Computed values

HSE06@PBE gives an atomically thin sheet of monoclinic Hf<sub>2</sub>ZrSSe<sub>5</sub> in No. 8 (2 monolayers) a VBM depth below vacuum of 6.09 eV.

DFT-PBEsol predicts that a (0 1 0)-oriented monoclinic ordered Cd<sub>0.75</sub>Zn<sub>0.25</sub>S<sub>0.25</sub>Se<sub>0.75</sub> surface in No. 8 (slab thickness = 8.3 Å) has a VBM depth below vacuum of 5.88 eV.

DFT-PBEsol predicts that a (11-20)-oriented trigonal Ca<sub>2</sub>SbCl surface in No. 156 (slab thickness = 6.9 Å) has a VBM depth below vacuum of 3.89 eV.

PBE+D3(BJ) predicts that an atomically thin sheet of tetradymite (Bi<sub>2</sub>Te<sub>2</sub>S) (1-layer slab) has a VBM depth below vacuum of 5.36 eV.